Computed values

We ran RPBE on Re segregated at the Σ3 (112)[1-10] symmetric tilt grain boundary in fcc Cu (1 solute atom per 0.63 nm²) (remark: only its sign in r2SCAN was checked against measurements) and found that its Rice-Wang change in work of separation per solute atom, solute left in its as-cleaved position (negative if embrittling) is 0.79 eV. When Bi at the Σ3 (112)[1-10] symmetric tilt grain boundary of bcc Mo (1 solute atom per 0.73 nm²) is calculated with DFT (PBEsol) (remark: only its sign in r2SCAN was checked against measurements), the Rice-Wang change in work of separation per solute atom, solute left in its as-cleaved position (negative if embrittling) is -3.86 eV. We ran r2SCAN meta-GGA on an atom of copper replacing aluminum at the coincidence interface joining the (110) face of RuAl to the (0001) face of titanium (one solute atom per 1.26 nm², with Ti strained -2.2% and -4.2% to fit a 10:18 surface-cell match at 5.3° rotation) (remark: this method missed its lab check; an idealized interface, with no sites tried inside the Ti; a lower structure may exist; a lower, rearranged form isn't counted; the conductor would break within itself first) and found that its Rice-Wang strengthening energy per solute atom (positive = strengthening, negative = embrittling), solute remaining on the RuAl surface is 0.31 eV and its change in Griffith work of interfacial separation due to the solute, per unit area, solute on the RuAl free surface after cleavage is 0.04 J/m^2. When Al at the coincidence interface of Ir(111) with two sheets of graphene (one solute atom per 0.83 nm², matched at 13:16 surface cells, rotated by 13.9°, graphene strained by -0.5% and -0.5%) is calculated with rev-vdW-DF2 (remark: the same calculation in r2SCAN missed its lab check; an idealized interface, with no sites tried inside the graphene), the Rice-Wang strengthening potency per solute atom for solute remaining on graphene after fracture (negative for an embrittler) is 4.02 eV. We ran DFT (PBEsol) on S substituting for Ni at the coincidence interface of Si-terminated NiSi2(111) with N-terminated TiN(111) (one solute per 0.88 nm² of interface, lattice-matched at 7:12 surface cells with a 10.9° twist, mismatch strain of -2.8% and -2.8% taken up by TiN) (remark: the same calculation in r2SCAN missed its lab check; an idealized interface, with no sites tried inside the TiN; the fracture surfaces are metastable; the conductor would break within itself first) and found that its Rice-Wang strengthening energy per solute atom (positive = strengthening, negative = embrittling), solute remaining on the NiSi2 surface is -2.15 eV. We ran DFT (PBEsol) on interfacial Se at coincident Cu(111)/Ru(0001) (one solute atom per 0.72 nm², with Ru strained -2.7% and -2.7% to fit a 13:12 surface-cell match at 16.1° rotation) (remark: the same calculation in r2SCAN missed its lab check; an idealized interface, with no sites tried inside the Ru; the conductor would break within itself first) and found that its solute-induced change in the work of separation per solute atom in the Rice-Wang model, solute on the Cu side after fracture (negative = embrittling) is -1.59 eV. When Fe at the coincidence-site interface joining Mo(001) to TiN(001) (one solute per 0.79 nm² of interface, lattice-matched at 8:9 surface cells with a 45° twist, mismatch strain of -0.7% and -0.7% taken up by TiN) is calculated with DFT (PBEsol) (remark: the same calculation in r2SCAN missed its lab check; an idealized interface, with no sites tried inside the TiN), the solute-induced change in the work of separation per solute atom in the Rice-Wang model, solute on the Mo side after fracture (negative = embrittling) is 1.16 eV. When S replacing Co at the coincidence-site interface joining the (001) face of B20 CoSi to the (110) face of body-centred cubic Ta (one solute atom per 1.15 nm², with Ta strained 2.7% and -3.2% to fit a 6:15 surface-cell match at 1° rotation) is calculated with r2SCAN meta-GGA (remark: this method missed its lab check; an idealized interface, with no sites tried inside the Ta; r2SCAN probably overstates its magnetism; a lower, rearranged form isn't counted; the host has moments that may be an artifact; the interface was relaxed in a higher electronic state; a lower, rearranged form on a fracture surface isn't counted; the conductor would break within itself first), the Rice-Wang strengthening energy per solute atom (positive = strengthening, negative = embrittling), solute remaining on the CoSi surface is -0.84 eV and the change in Griffith work of interfacial separation due to the solute, per unit area, solute on the CoSi free surface after cleavage is -0.12 J/m^2. When Cu substituting for Si at the coincidence interface of tetragonal WSi2(110) with Ta-terminated WC-type TaN(0001) (one solute atom per 0.71 nm², matched at 4:9 surface cells, rotated by 0.2°, TaN strained by 3.1% and 2.3%) is calculated with r2SCAN meta-GGA (remark: this method missed its lab check; an idealized interface, with no sites tried inside the TaN; the host has moments that may be an artifact; the conductor would break within itself first), the Rice-Wang strengthening energy per solute atom (positive = strengthening, negative = embrittling), solute remaining on the WSi2 surface is 0.20 eV and the change in Griffith work of interfacial separation due to the solute, per unit area, solute on the WSi2 free surface after cleavage is 0.05 J/m^2. We ran DFT (PBEsol) on interfacial Ag at coincident Cu(111)/Mo(110) (one solute atom per 1.11 nm², with Mo strained 0.3% and -1.7% to fit a 10:8 surface-cell match at 5.3° rotation) (remark: the same calculation in r2SCAN missed its lab check; an idealized interface, with no sites tried inside the Mo; the conductor would break within itself first) and found that its solute-induced change in the work of separation per solute atom in the Rice-Wang model, solute on the Mo side after fracture (negative = embrittling) is -0.34 eV. We ran DFT (PBEsol) on Mn substituting for Mo at the coincidence interface of tetragonal MoSi2(110) with Ti-terminated TiN(111) (one solute atom per 0.71 nm², matched at 4:9 surface cells, rotated by 0.1°, TiN strained by 0.9% and 0.6%) (remark: the same calculation in r2SCAN missed its lab check; an idealized interface, with no sites tried inside the TiN; the conductor would break within itself first) and found that its Rice-Wang strengthening energy per solute atom (positive = strengthening, negative = embrittling), solute remaining on the MoSi2 surface is -0.30 eV. We ran rev-vdW-DF2 on Ti solute at the Cu(111)∥BLG coincidence-lattice interface (one solute atom per 0.66 nm², matched at 12:13 surface cells, rotated by 16.1°, graphene strained by -1.5% and -1.5%) (remark: the same calculation in r2SCAN missed its lab check; an idealized interface, with no sites tried inside the graphene) and found that its solute-induced change in the work of separation per solute atom in the Rice-Wang model, solute on the Cu side after fracture (negative = embrittling) is -0.06 eV. When substitutional Ti on Si sites at the (111) twin boundary of MnP-type NiSi (1 solute atom per 1.14 nm²) is calculated with RPBE (remark: not checked against measurements; the cut leaves faces that lie above the crystal's plain ones), the solute-induced change in the work of separation per solute atom in the Rice-Wang model, lowest-energy site on either fracture surface (negative = embrittling) is -0.31 eV. When Pd segregant at the coincidence interface between Rh(111) and β-Si3N4(0001) (one solute per 1.56 nm² of interface, lattice-matched at 25:3 surface cells with a 30° twist, mismatch strain of 2% and 2% taken up by Si3N4) is calculated with RPBE (remark: the same calculation in r2SCAN missed its lab check; an idealized interface, with no sites tried inside the Si3N4; the fracture surfaces are metastable), the solute-induced change in the work of separation per solute atom in the Rice-Wang model, solute on the Rh side after fracture (negative = embrittling) is 0.03 eV. We ran r2SCAN meta-GGA on the P-for-Mo substitution at the coincidence interface of Ru(0001) on tetragonal MoSi2(110) (one solute atom per 1.24 nm², with Ru strained 1.6% and 1.3% to fit a 7:19 surface-cell match at 4.2° rotation) (remark: this method missed its lab check; an idealized interface, with no sites tried inside the Ru; the conductor would break within itself first) and found that its Rice-Wang strengthening energy per solute atom (positive = strengthening, negative = embrittling), solute remaining on the MoSi2 surface is -1.16 eV and its change in Griffith work of interfacial separation due to the solute, per unit area, solute on the MoSi2 free surface after cleavage is -0.15 J/m^2. When Ga at the (10-12)[1-210] symmetric tilt grain boundary in hcp Ru (one solute atom per 0.69 nm²) is calculated with RPBE (remark: only its sign in r2SCAN was checked against measurements), the solute-induced change in the work of separation per solute atom in the Rice-Wang model, lowest-energy site on either fracture surface (negative = embrittling) is -1.14 eV. When As substituting for Si at the coincidence interface of B20 CoSi(001) with Ti(0001) (one solute atom per 1.15 nm², matched at 6:15 surface cells, rotated by 0°, Ti strained by 3.4% and -0.5%) is calculated with RPBE (remark: the same calculation in r2SCAN missed its lab check; an idealized interface, with no sites tried inside the Ti; the partner has distorted; a lower structure may exist; a lower, rearranged form isn't counted; the interface was relaxed in a higher electronic state; the conductor would break within itself first), the solute-induced change in the work of separation per solute atom in the Rice-Wang model, solute on the Ti side after fracture (negative = embrittling) is -0.55 eV. We ran DFT (PBEsol) on Ge at the coincidence heterointerface of Cu(111) on Si-terminated 3C-SiC(111) (one solute per 0.72 nm² of interface, lattice-matched at 13:9 surface cells with a 13.9° twist, mismatch strain of -1.4% and -1.4% taken up by SiC) (remark: the same calculation in r2SCAN missed its lab check; an idealized interface, with no sites tried inside the SiC; the conductor would break within itself first; includes a transfer of charge that parted faces wouldn't have) and found that its Rice-Wang strengthening energy per solute atom (positive = strengthening, negative = embrittling), solute remaining on the SiC surface is -1.24 eV. When fluorine at the coincidence-lattice interface between the (0001) face of Ru and the (001) face of TiN (one solute per 1.01 nm² of interface, lattice-matched at 16:11 surface cells with a 4.3° twist, mismatch strain of 3.1% and -0.2% taken up by TiN) is calculated with r2SCAN meta-GGA (remark: this method missed its lab check; an idealized interface, with no sites tried inside the TiN), the solute-induced change in the work of separation per solute atom in the Rice-Wang model, solute on the Ru side after fracture (negative = embrittling) is -1.42 eV and the ΔW_sep (solute on the Ru fracture surface) is -0.22 J/m^2. We ran r2SCAN meta-GGA on Zr at the Rh/TaN coincidence phase boundary, (111) plane of Rh against the Ta-terminated (0001) plane of WC-type TaN (one solute per 1.00 nm² of interface, lattice-matched at 16:13 surface cells with a 13.9° twist, mismatch strain of 1.5% and 1.5% taken up by TaN) (remark: this method missed its lab check; an idealized interface, with no sites tried inside the TaN; the host has moments that may be an artifact; the conductor would break within itself first) and found that its solute-induced change in the work of separation per solute atom in the Rice-Wang model, solute on the Rh side after fracture (negative = embrittling) is -0.41 eV and its ΔW_sep (solute on the Rh fracture surface) is -0.07 J/m^2. When Br dopant at the coincident-lattice interphase boundary between Cu(111) and body-centred cubic Ta(110) (one solute atom per 0.78 nm², with Ta strained 3.1% and -2.7% to fit a 14:10 surface-cell match at 10.2° rotation) is calculated with RPBE (remark: the same calculation in r2SCAN missed its lab check; an idealized interface, with no sites tried inside the Ta; the conductor would break within itself first), the solute-induced change in the work of separation per solute atom in the Rice-Wang model, solute on the Ta side after fracture (negative = embrittling) is -4.12 eV. We ran r2SCAN meta-GGA on interstitial N at the coincidence interface of Si-terminated CoSi2(111) with Ru(0001) (one solute atom per 0.86 nm², matched at 7:13 surface cells, rotated by 5.2°, Ru strained by 2% and 2%) (remark: this method missed its lab check; an idealized interface, with no sites tried inside the Ru; the conductor would break within itself first) and found that its Rice-Wang strengthening energy per solute atom (positive = strengthening, negative = embrittling), solute remaining on the CoSi2 surface is -0.72 eV and its change in Griffith work of interfacial separation due to the solute, per unit area, solute on the CoSi2 free surface after cleavage is -0.13 J/m^2. We ran DFT (PBEsol) on interfacial Cu at coincident Rh(111)/Ti(0001) (one solute atom per 1.00 nm², with Ti strained 1.6% and 1.6% to fit a 16:13 surface-cell match at 13.9° rotation) (remark: the same calculation in r2SCAN missed its lab check; an idealized interface, with no sites tried inside the Ti; a lower structure may exist; the conductor would break within itself first) and found that its solute-induced change in the work of separation per solute atom in the Rice-Wang model, solute on the Ti side after fracture (negative = embrittling) is 0.04 eV. We ran r2SCAN meta-GGA on C replacing Si at the CoSi2(111)/w-AlN(000-1) coincidence interface (Si-terminated CoSi2, N-terminated AlN) (one solute per 1.10 nm² of interface, lattice-matched at 9:13 surface cells with a 13.9° twist, mismatch strain of 0.7% and 0.7% taken up by AlN) (remark: this method missed its lab check; an idealized interface, with no sites tried inside the AlN; may depend strongly on the coverage; the conductor would break within itself first; includes a transfer of charge that parted faces wouldn't have) and found that its Rice-Wang strengthening energy per solute atom (positive = strengthening, negative = embrittling), solute remaining on the AlN surface is -2.02 eV and its change in Griffith work of interfacial separation due to the solute, per unit area, solute on the AlN free surface after cleavage is -0.29 J/m^2.